| compound | symmetry | system | theory | volume [Å³/atom] |
|---|---|---|---|---|
| Li₅NCl₂ | R-3m | -1.5% [1-100] uniaxial strain | r2SCAN+D3(BJ)-ATM | 13.1 |